compound  space group  functional  net magnetization [μB per atom]
V4Ti  P42/mnm  r2SCAN  0.00